Calculated properties

TlInSe₂O₆F₂ [#6] by r2SCAN+D3(BJ)-ATM (remark: doubtful: the cell and its end members may not have kept one structure) => energy of mixing ΔE_mix (reference states: InSeO₃F and TlSeO₃F, both in space group P21/m) 7.050 meV per atom